Simulation summary

Ge DB (Si3≡Ge•) near the relaxed-Si0.75Ge0.25(001)/SiO2 interface, 0.5 Å into the Si0.75Ge0.25 from interface 2, total charge +1, reaction: Ge-H + H in a bond of the channel → bare Ge + H2 by HSE06 hybrid DFT (remark: one path at one site in one model; may include a change elsewhere in the stack; the reactants have a lower arrangement; this method missed its lab check) => energy of the initial configuration referenced to the lone neutral dangling bond, a free H2 molecule and a hole at the Si0.75Ge0.25 VBM -0.46 eV